Crystal & Space group & System & Theory & Result & experiment \\
\hline
body-centered cubic vanadium metal & - & +1% (110) biaxial strain & DFT (PBE) & electronic density of states near the Fermi level (within about 0.2 eV) 1.715 states/eV per atom; Fermi-surface average of v$_{F}$ 4.043 10⁵ m/s; strain energy E$_{s}$ 1.391 meV per atom; average of the two in-plane principal stresses (tension taken as positive) 1.438 GPa & - \\
hexagonal VBC & P$\bar{6}$m2 & - & DFT-LDA & electronic density of states near the Fermi level (within about 0.2 eV) 0.639 states/eV per atom; Fermi-surface average of v$_{F}$ 4.451 10⁵ m/s & - \\
orthorhombic Co$_{4}$HfZrNi$_{4}$ & Cmmm & - & DFT (r2SCAN) & electronic density of states near the Fermi level (within about 0.2 eV) 0.952 states/eV per atom; spin polarization near E$_{F}$ -51.38 %; maximum site-projected spin moment 1.836 μ_B & - \\
NiAs-type chromium(II) telluride & - & +1.2% (11$\bar{2}$0) biaxial strain & BLYP & electronic density of states near the Fermi level (within about 0.2 eV) 0.735 states/eV per atom; spin polarization near E$_{F}$ 35.48 %; maximum site-projected spin moment 3.315 μ_B & unstrained CrTe (NiAs type, P63/mmc): ordered moment 2.45 μB (for Cr) \\